a free-standing (0001) film of 4 cation layers cut from hexagonal (P-3m1) La2O3, indexed on a 3.9 × 3.9 × 6.1 Å cell, 2×2 cell, with 1 × (O replaced by 2 F) on each face per 53 Å² cell; one-shot HSE06 on r²SCAN+rVV10 orbitals and geometries (remark: not checked against measurements; it may have no barrier to the lower form; only metastable; the k-mesh can miss a band edge); electron affinity (from the bulk band edge, face with the higher vacuum level) 0.97 eV; electron affinity (from the bulk band edge, face with the lower vacuum level) 0.90 eV
near-interfacial oxygen vacancy in the Al2O3/GaN(0001) system, 1.1 Å into the amorphous Al2O3 from interface 2, the N face, (000-1), of GaN against Al2O3, total charge +2, reaction: among the atoms of H in the O vacancy + H on a nearby anion, a step that breaks N-H, Al-H, Al-O, Al-H and Al-O and forms N-Al, Al-H, Al-H and O-H; r²SCAN + harmonic transition-state theory (remark: one path at one site in one model; a more direct path may be much lower; only H's modes are counted; no tunnelling; not checked against measurements); kinetic isotope effect on the forward rate, hydrogen over deuterium (at 125 °C) 3.1; kinetic isotope effect on the forward rate, hydrogen over deuterium (at 400 °C) 2.1; kinetic isotope effect on the reverse rate, hydrogen over deuterium (at 125 °C) 3.3; kinetic isotope effect on the reverse rate, hydrogen over deuterium (at 400 °C) 2.2
interstitial O near the interface of amorphous Al2O3 on amorphous In3GaZn2O8, 2.7 Å into the amorphous In3GaZn2O8 from interface 1, bonded to 1 In + 1 O + 1 Zn at charge +1, bonded to 2 Ga + 1 In at charge -2; r²SCAN (remark: one site in one model; shallow levels aren't counted; the defect moves or rebonds away from this site; its depth differs with its charge); stable charge with the Fermi level at the VBM of amorphous In3GaZn2O8 1 e; stable charge with the Fermi level at the CBM of amorphous In3GaZn2O8 -2 e
C2H2 adsorbed on Al/Co-terminated CoAl(110) precovered with 4.4 AlCl per nm², 0.91 nm² cell; rev-vdW-DF2 (remark: this method missed its lab check on clean surfaces); adsorption energy (negative if bound) -3.07 eV; change in adsorption energy from the clean surface (positive if weaker) -0.01 eV
the transition state of the gas-phase protolysis GeH(OCH3)3 + CH3OH → Ge(OCH3)4 + H2, singlet path; ωB97X-D3(BJ); H-H distance (forming bond) 1.07 Å; H-H Mayer bond order (forming bond) 0.45
protonolysis reaction RhF6 + (CH3)2NNH2 → Rh(CH3N(CH3)NH)F5 + HF in the gas phase; PW6B95-D3(BJ) on a saddle from the learned potential OrbMol-v2 (remark: not checked against measurements; DFT didn't confirm this saddle); transition-state electronic energy relative to the separated reactants (quartet path) -225.3 kJ/mol
the reaction SiH4* → SiH3* + H* on Co/Si-terminated CoSi(100) precovered with 0.6 iPr-dad per nm², 1.56 nm² cell, iPr-dad: 1,4-diisopropyl-1,4-diazabutadiene; harmonic transition-state theory on r²SCAN+rVV10//rev-vdW-DF2 (remark: the same calculation in rev-vdW-DF2 missed its lab check on clean surfaces' barriers; the energy of spin polarization is rev-vdW-DF2's; the saddle has no imaginary mode on a rigid slab; the saddle is mainly another motion than the bond's breaking; the slab's lower magnetic state isn't used); log10 of the backward rate constant in s⁻¹ (300 °C, per site at unit coverages) 5.6
H/Si(110) (H-capped everywhere but the reacting site), band of the antisymmetric deformation of SiH3 bonded to Si (2 modes per cell) at the reacting site after the step SiH3Cl(g) → SiH3* + Cl* (at two bonded surface atoms (bare Si and bare Si)), simulation cell of 1.3 nm²; rev-vdW-DF2 (remark: not checked against measurements; the product may have lower forms); infrared intensity (per cell, field normal to the surface) 2.5 km/mol
single Y interstitial in amorphous sp² BN, defect charge +1, EF at mid-gap, mean over cells (lowest-energy site in each); PBEsol on r²SCAN geometries (remark: not checked against measurements; the glass is a bond-switching model; the glass settled further in some cells); solution energy (against bulk Y) -2.21 eV; solution energy (against a free Y atom) -6.82 eV
hydroxylated monoclinic ZrO2(-111) surface (4.5 bridging OH/nm²), Se atom (in HSe; bonded to H, and to Zr of the surface; accepting 2 H bonds from O) of reacted H2Se (split into HSe (on Zr) and H (on O)), adsorbate coverage of 0.75 per nm²; r²SCAN ΔSCF on r²SCAN+rVV10 geometries (remark: its lab check passed, but had no case like this; its calibration, in a metal, may not carry over; other products may be lower); core-level Se 3d5/2 binding energy (from the vacuum level of the adsorbate-free surface, calibrated to one measured line) 58.84 eV
gas-phase dissociation Ge(hmds)(OH) → Ge(hmds) + OH, hmds: bis(trimethylsilyl)amido; r²SCAN-D4//ωB97X-D3(BJ) (remark: not checked against measurements); bond dissociation energy at 0 K 4.28 eV
[Cu(C4H4O5)(H2O)5](aq) + e⁻ ⇌ [Cu(C4H4O5)(H2O)3]⁻(aq) + 2 H2O, ligand, in any protonation state: L-malate; PBE0-D3(BJ)/SMD//B3LYP-D4 with no outer waters and a literature proton hydration energy (remark: the same calculation in ωB97M-V/SMD missed its lab check; the method's mean absolute error on like measurements is 0.38 V); standard reduction potential vs SHE 0.08 V
Ce-substituted wurtzite ZnO (cation-site fraction 2.08%) with compensating cation vacancies (cation-site fraction 2.08%), zero pressure, one Zn46CeO48 SQS, single-domain state; r²SCAN+rVV10 (remark: this method missed its lab check); piezoelectric constant d33 12.6 pm/V; piezoelectric constant d31 -5.9 pm/V; piezoelectric constant d15 -11.2 pm/V; piezoelectric constant d33,f of a clamped film (along c) 6.73 pm/V
Ga dangling bond (backed by two As and one O) with Si in place of the Ga near the interface of Al2O3 on Ga-terminated GaAs(001), in GaAs, 0.5 Å from the lower cation-terminated GaAs(001)/Al2O3 interface (no. 2); r²SCAN (remark: one site in one model; shallow levels aren't counted); stable charge with the Fermi level at the VBM of GaAs 1 e; stable charge with the Fermi level at the CBM of GaAs 0.00 e
N vacancy near the interface of SiO2 on Si3N4 (model 2), 2.2 Å deep in amorphous Si3N4 measured from interface 2, site bonded to 3 Si atoms, Fermi level at its own VBM, N2 molecules as reservoir; r²SCAN (remark: one site in one model; not converged with the cell's size; not checked against measurements); formation energy (charge +3) -0.13 eV; formation energy (charge +2) 1.64 eV
bare (110)-oriented RuAl surface, ordered monolayer of the thiol C18H38S (R-SH → RS* + ½ H2, R = octadecyl), 3.99 × 10¹⁴ molecules/cm², 1 per cell; rev-vdW-DF2 (remark: this kind of calculation missed its lab check; r2SCAN+rVV10's magnetism here may be an artefact; such tilts were far too large); tilt of the tails from the surface normal 46 degrees
bare (110)-oriented RuO2 surface, ordered monolayer of the amine C8H19N (R-NH2 → RNH2*, R = octyl), 5.1 × 10¹⁴ molecules/cm², 2 per cell; BEEF-vdW on rev-vdW-DF2 geometries (remark: this kind of calculation missed its lab check; r2SCAN+rVV10's magnetism here may be an artefact; such changes were mostly too negative; without spin, though the layer may be magnetic); change in work function on coating -2.76 eV
otherwise H-saturated diamond(001)-2×1 slab, reaction H2O(g) → OH* + H* (dissociative adsorption) at the two atoms of one dimer (bare C and bare C), surface supercell of 1.01 nm²; transition-state theory on RPBE//r²SCAN+rVV10 (remark: r2SCAN+rVV10 missed its lab check on barriers); log10 of the rate of crossing the barrier in s⁻¹ (from the gas at 1 Torr, per free site, 700 °C) -3.4; log10 of the rate of crossing the barrier in s⁻¹ (from the gas at 1 Torr, per free site, 900 °C) -2.4; log10 of the rate of crossing the barrier in s⁻¹ (from the gas at 1 Torr, per free site, 1100 °C) -1.6
aluminum nitride AlN, complex of a native N interstitial and a B atom occupying an Al lattice site, charge -1, Cs symmetry, local vibrational mode: the 2nd highest of 3; RPBE at r²SCAN's lattice; harmonic wavenumber 964 cm-1
Ag at the Σ5 (001) twist grain boundary in bcc Mo, substituting for Mo, 1.01 solute atoms per nm²; PBEsol + Landauer transport (remark: the same calculation in r2SCAN missed its lab check on pure metals' clean boundaries; may not be converged); specific resistance added to the clean boundary's 0.010 fΩ m²; specific resistance 1.08 fΩ m²; mean electron reflection probability 57.8 %; Landauer conductance per area 0.5371 ×10¹⁵ S/m²
GaN(10-10) with Ga–F and N–H capping, one per top atom, after 2.0 N per nm² have each given way to 3 F, cell area 0.99 nm²; r²SCAN+rVV10 (remark: a rebuilt layer, which a real surface needn't reach); shift of the vacuum level from the unmodified surface (against the potential deep in the slab) 0.82 eV
homogeneous gas-phase protolytic reaction between TiBr4 and CH3SH producing Ti(CH3S)Br3 and HBr; ωB97M-V//ωB97X-D3(BJ) (remark: this method missed its lab check on transition metals' reaction enthalpies); reaction enthalpy at 298 K 42.6 kJ/mol; Gibbs energy of reaction at 100 °C and 1 bar 41.7 kJ/mol; Gibbs energy of reaction at 200 °C and 1 bar 41.7 kJ/mol; Gibbs energy of reaction at 300 °C and 1 bar 41.7 kJ/mol; Gibbs energy of reaction at 400 °C and 1 bar 41.6 kJ/mol
NH2 adsorbed on bare Re(0001), coverage 0.95 per nm², intact; RPBE; shortest bond from adsorbate N to surface Re 2.17 Å
restructured bare (0001) surface of β-Si3N4 following adsorption of 5.3 chlorine atoms per square nanometer, reaction HCl(g) → Cl(surface) + 1/2 H2(g), cell area 1.50 nm²; RPBE//r²SCAN+rVV10 (remark: not checked against measurements; a rebuilt layer, which a real surface needn't reach; its edge-sharing tetrahedra may be unusually reactive); mean reaction energy (from zero up to this coverage) -0.90 eV
Al7BN8 in Cm, no. 8, Ag atom occupying an Al lattice site, atomically ordered alloy, substitution at the 4b Wyckoff site, 4 neighbouring N atoms, average site–N distance 1.90 Å; r²SCAN with HSE06 band edges; highest stable charge 3 e; lowest stable charge -2 e
rhodium silicide RhSi in Pnma, no. 62, Ti atom occupying a Si lattice site; r²SCAN; Bader charge of Ti 1.51 e; magnetic moment of Ti 0 μB; relaxation volume 5.1 Å³; shortest Ti-Rh distance 2.44 Å; shortest Ti-Si distance 2.73 Å
bilayer of ZrSSe (Se-Zr-S from the bottom) on ZrSSe (S-Zr-Se from the bottom) in AbC CaB stacking, anion positions in capital letters, lowest atomic plane first; HSE06-D3(BJ) on r²SCAN+rVV10 geometries (remark: not checked against measurements; sensitive to the layer spacing, which this method didn't relax); energy relative to AbC AbC stacking 139.52 meV per unit cell
a-GaZnO (Ga:Zn = 1:5), O atom (bonded to 1 Ga and 2 Zn; to 1 Ga and 3 Zn without the defect; 3.68 Å from the defect) at interstitial H (charge +1; as a hydroxyl; nearest metals Zn at 2.6 Å, Zn at 2.6 Å, Zn at 2.7 Å, Zn at 3.1 Å and Ga at 3.4 Å); LAK on r²SCAN geometries (remark: such values missed their lab check; a learned potential made the glass; includes a lasting rearrangement of the glass; the sign means little, as η is near 1); quadrupole coupling C_Q of ¹⁷O -3.69 MHz
bare Cu(111), Cl atom (in Cl4Ta; bonded to Ta, and to Cu of the surface; one of 3 alike) of the adsorbed product of the step TaCl5 → TaCl4* + Cl*, coverage 1.14 per nm²; r²SCAN ΔSCF on r²SCAN+rVV10 geometries (remark: not checked against measurements; the product may have lower forms); core-level Cl 2p3/2 binding-energy shift (relative to Cl bonded to Ta in gaseous TaCl5, a mean over 5 such atoms, after adding the adsorbate-free surface's work function) -2.47 eV; initial-state part of the Cl 2p3/2 shift (relative to Cl bonded to Ta in gaseous TaCl5, a mean over 5 such atoms, after adding the adsorbate-free surface's work function) -0.05 eV; final-state (screening) part of the Cl 2p3/2 shift (relative to Cl bonded to Ta in gaseous TaCl5, a mean over 5 such atoms, after adding the adsorbate-free surface's work function) -2.42 eV
encounter complex in the gas-phase protolytic reaction of AlCl3 with HBr yielding AlBrCl2 and HCl, multiplicity: singlet; ωB97X-D3(BJ); entropy at 298 K and 1 bar relative to the separated reactants -113.2 J/(mol K); total Hirshfeld charge on the first reactant's atoms -0.29 e
a free-standing (110) film of 2 cation layers cut from tetragonal (P42/nmc) HfO2, indexed on a 3.6 × 3.6 × 5.2 Å cell, in-plane lattice relaxed, with areas as cut, bare; PBEsol on r²SCAN+rVV10 geometries (remark: not checked against measurements); energy of the crystal that it was cut from relative to the bulk monoclinic (P21/c) phase 134.8 meV per cation
gaseous GaCl2(StBu), name: (tert-butanethiolato)dichlorogallium; G0W0@ωB97X-D3(BJ)//ωB97X-D3(BJ); binding energy of occupied level 1 (counted from the highest, with levels of like energy grouped) 9.7 eV